r2SCAN predicts that the AlGaN2(10-10)/NbNi3 interface has an interface energy E_int of 1.62 J/m².